{"compound": "first-order saddle point on the gas-phase ligand-exchange pathway from ReF₆ + Zn(C₂H₅)₂ to Re(C₂H₅)F₅ + Zn(C₂H₅)F", "system": "reaction path with 2S+1 = 2", "method": "ωB97X-D3(BJ)", "Zn-F distance (forming bond) [Å]": 2.71, "Zn-F Mayer bond order (forming bond)": 0.03}